LaNbSi3 [P63/mmc] / r2SCAN / computed VBM–CBM gap: 0.0 eV
BaCuScS3 [Cmcm] / r2SCAN / V/N: 21 Å3/atom
HfFe$_{6}$Ga$_{6}$ [Immm], u: 5.6, double counting: fixed, bands: pbesol, kelvin: 600 / PBEsol+DMFT at 600 K with U = 5.6 eV and a fixed double counting / magnetic-ion character at the poorer band edge in DMFT, set to 0 if gapless or if a wide band determines the gap: 0.00 %
(10$\bar{1}$0) scandium monotelluride surface [P6$_{3}$/mmc] / r2SCAN / vacuum work function: 3.5 eV
ScFeGe [P-62m], (10-10) surface / r2SCAN / γ$_{surf}$: 1.7 J/m2
Ti$_{2}$NbPd [Fm$\bar{3}$m] / r2SCAN (remark: the magnetic order is undecided) / largest site-resolved magnetic moment: 0.11 Bohr magnetons / μ_0M_s: 0.03 T / absolute spin polarisation at the Fermi level: 15 % / energy of the lowest non-ferromagnetic order relative to the ferromagnetic state: 1 meV per magnetic atom
Sc$_{5}$Ru$_{4}$Pb [P4/mmm] / r2SCAN / ρ$_{calc}$: 7.78 g cm⁻³ / signed distance to the hull of all other phases (positive above): -1 meV per atom / cohesive energy E$_{c}$: 5.39 eV/atom / D(E$_{F}$): 0.41 per eV per atom
Sr$_{2}$CrO$_{5}$ [C2/m] / r2SCAN+U (remark: not an altermagnet) / transport spin polarization for the optimal current direction: 0.00 % / maximal altermagnetic spin-splitting energy: 0.00 eV / average altermagnetic (AM) splitting of opposite-spin bands: 0.000 eV